Computed values

According to PBE, a (100)-oriented film of IrCo₂Ni (film thickness ca. 10 Å, Miller indices {100} referred to the underlying tetragonal lattice) has a work function of 4.69 eV.